Computed values

MoSi2 (moly disilicide) (I4/mmm, #139), solute Ir atoms, Δμi ≤ 0 and vacancy E_f ≥ 0 as the only bounds on the rich limits, no limits from other compounds; RPBE on r2SCAN geometries (remark: the same calculation in r2SCAN missed its lab check; may not be converged with the cell's size; this route is in doubt); equilibrium activation energy of diffusion by Mo vacancies, from its most stable site (Mo-rich) 8.99 eV; equilibrium activation energy of diffusion by Si vacancies, from its most stable site (Mo-rich) 2.50 eV; equilibrium activation energy of diffusion by Mo vacancies, from its most stable site (Si-rich) 7.61 eV; equilibrium activation energy of diffusion by Si vacancies, from its most stable site (Si-rich) 5.26 eV
MoP (molybdenum monophosphide) (P-6m2, #187), solute Ca atoms, Δμi ≤ 0 and vacancy E_f ≥ 0 as the only bounds on the rich limits, no limits from other compounds; RPBE on r2SCAN geometries (remark: the same calculation in r2SCAN missed its lab check; this route is in doubt); equilibrium activation energy of diffusion by Mo vacancies, from its most stable site (Mo-rich) 5.56 eV; equilibrium activation energy of diffusion by Mo vacancies, from its most stable site (P-rich) 4.31 eV
Mo3Si (trimolybdenum silicide) (Pm-3n, #223), solute Nb atoms, Δμi ≤ 0 and vacancy E_f ≥ 0 as the only bounds on the rich limits, no limits from other compounds; optB86b-vdW on r2SCAN geometries (remark: the same calculation in r2SCAN missed its lab check); equilibrium activation energy of diffusion by Mo vacancies, from its most stable site (Mo-rich) 5.23 eV; equilibrium activation energy of diffusion by Mo vacancies, from its most stable site (Si-rich) 4.82 eV